Calculated properties

We ran PBEsol on niobium dioxide (NbO2) (space group No. 14) and found that its ΔEf is -2.7 eV/atom. Experimentally, NbO2 (I41/a) has a formation enthalpy of -790 kJ/mol.
When HfZrWTiTe8 (space group No. 5) is calculated with rev-vdW-DF2, the ΔEf is -0.5 eV/atom.
When Y2Ni2Se (space group No. 166) is calculated with BEEF-vdW (remark: doubtful: it includes the strain energy of another functional's geometry), the ΔEf is -1.0 eV/atom.
When CdBe2Se3 (space group No. 9) is calculated with MS2 (remark: doubtful: it includes the strain energy of another functional's geometry), the ΔEf is -0.8 eV/atom.
When CaZnOS (space group P63mc) is calculated with HSE06, the ΔEf is -2.0 eV/atom.
When Fe8CoRhPt2 (space group C2/m) is calculated with PBEsol, the ΔEf is 0.0 eV/atom.
We ran MS1 on Mg4Y3Cu2 (space group No. 12) (remark: doubtful: it includes the strain energy of another functional's geometry) and found that its ΔEf is -0.1 eV/atom.
We ran r2SCAN on YTaN2 (space group R-3m) and found that its ΔEf is -1.6 eV/atom.
When Ag2Cu3Al5 (space group No. 8) is calculated with PET-OMat-S (machine-learned potential), the ΔEf is -0.1 eV/atom.
We ran r2SCAN+SOC on Hf4NbMoC4N2 (space group No. 5) (remark: doubtful: it includes the strain energy of another functional's geometry) and found that its ΔEf is -1.0 eV/atom.
When ZrNiIr (space group No. 74) is calculated with r2SCAN, the ΔEf is -0.7 eV/atom.
We ran r2SCAN+D3(BJ) on InGaAl2B2Sb6 (space group No. 1) and found that its ΔEf is 0.1 eV/atom.